Calculated properties

rhombohedral SnSiGe2 (space group #160), (11-20) slab, film thickness: 6.2 Å, termination: H; LDA (remark: doubtful: it includes the strain energy of another functional's geometry); E_surf with the bulk solid and H2 molecules as reference states 0.216 J m⁻²
orthorhombic SnSi2Ge3 (space group #44), (010) slab, film thickness: 18.0 Å, termination: H; PBEsol (remark: doubtful: it includes the strain energy of another functional's geometry); E_surf with the bulk solid and H2 molecules as reference states 0.260 J m⁻²
R8 Ge (space group R-3), (10-10) surface, 6.4 Å film, hydrogen-capped; PET-OMat-S (machine-learned potential); E_surf with the bulk solid and H2 molecules as reference states 0.286 J m⁻²
rhombohedral Si2GeSn (space group #160), (11-20) slab, film thickness: 6.2 Å, termination: H; MACE-MPA-0 (machine-learned potential); E_surf with the bulk solid and H2 molecules as reference states 0.145 J m⁻²
zinc-blende SiGe, (110) slab, film thickness: 9.9 Å, termination: H; WC (remark: doubtful: it includes the strain energy of another functional's geometry); E_surf with the bulk solid and H2 molecules as reference states 0.251 J m⁻²
trigonal Sn3Ge (space group #156), (11-20) slab, film thickness: 9.1 Å, termination: H; PBE; E_surf with the bulk solid and H2 molecules as reference states 0.397 J m⁻²
trigonal SiSn (space group #156), (11-20) slab, film thickness: 6.4 Å, termination: H; PBE; E_surf with the bulk solid and H2 molecules as reference states 0.116 J m⁻²
trigonal Ge2Si (space group #156), (11-20) slab, film thickness: 5.9 Å, termination: H; r²SCAN (remark: doubtful: it includes the strain energy of another functional's geometry); E_surf with the bulk solid and H2 molecules as reference states 0.265 J m⁻²
3C-silicon carbide, (110) slab, film thickness: 18.6 Å, termination: H; MACE-MPA-0 (machine-learned potential); E_surf with the bulk solid and H2 molecules as reference states -0.394 J m⁻²
orthorhombic GeSi5 (space group #44), (100) slab, film thickness: 5.8 Å, termination: H; LDA (remark: doubtful: it includes the strain energy of another functional's geometry); E_surf with the bulk solid and H2 molecules as reference states 0.138 J m⁻²
BC8 silicon, (110) slab, film thickness: 7.0 Å, termination: H; r²SCAN; E_surf with the bulk solid and H2 molecules as reference states 0.035 J m⁻²
lonsdaleite (C) (space group P63/mmc), (10-10) surface, 13.1 Å film, hydrogen-capped; vdW-DF (remark: doubtful: it includes the strain energy of another functional's geometry); E_surf with the bulk solid and H2 molecules as reference states -0.438 J m⁻²